DFT results

Al1 As2 Ga1 (P3m1) by PBE (remark: doubtful) -> average electronic part of the relative permittivity 12.50
Bi1 Na1 S2 (R-3m), at 4.5 GPa by r²SCAN+D3(BJ)-ATM -> average electronic part of the relative permittivity 7.892